Formula, Symmetry, Functional, Electronic dielectric permittivity εel (r2SCAN meta-GGA), measured
SrCaS2, P4/mmm, r²SCAN, 4.43, -
In3AsTe3, Cm, r²SCAN, 10.98, -
TlAsO2, Cc, r²SCAN, 4.63, -
BaLa2ZnS5, I4/mcm, r²SCAN, 6.26, -
Sm3NS3, Pnma, r²SCAN, 6.56, -
Rh3InSnSe2, R-3m, r²SCAN, 33.75, -
BaTi4O9, Pmmn, r²SCAN, 5.21, -
Cs2HgO2, I4/mmm, r²SCAN, 3.10, -
ZnBeSi2N4, Pc, r²SCAN, 4.56, -
CaZnSi2P4, I-4, r²SCAN, 9.27, -
KTl(CN)4, I4_1/a, r²SCAN, 2.41, -
Ca4Ta6O19, I23, r²SCAN, 4.08, -
melilite-type Sr2ZnGe2O7, -, r²SCAN, 3.06, -
K3SbS4, Cmc2_1, r²SCAN, 3.71, -
stannite Cu2BeSnS4, -, r²SCAN, 8.93, -
Rb2Pb2Ge2O7, P-3m1, r²SCAN, 3.52, -
ZnAl2Se2S2, C2, r²SCAN, 5.18, -
CdGa4As4Se, R3m, r²SCAN, 10.71, -
AgBi5Nb4O18, Cm, r²SCAN, 5.84, -
La6UO12, R-3, r²SCAN, 4.29, -
orthorhombic CaZrO3, -, r²SCAN, 4.26, -
RbSr2Nb3O10, P4/mbm, r²SCAN, 4.20, -
Ca2AlNbO6, Fm-3m, r²SCAN, 4.25, -
MgSnO3, R3c, r²SCAN, 3.73, -
enargite-type Cu3PS4, -, r²SCAN, 8.63, -
m-GaTe, -, r²SCAN, 8.66, electronic permittivity = 6.2
pyrite-type ZnSe2, Pa-3, r²SCAN, 10.22, -
Bi7O5F11, C2, r²SCAN, 3.95, -
PbBe15Te8S8, C2, r²SCAN, 6.82, -
Sc2(HPO3)3, Pnma, r²SCAN, 3.01, -
chalcopyrite MgGeAs2, -, r²SCAN, 9.93, -
Ag2Al2SeS3, C2, r²SCAN, 5.51, -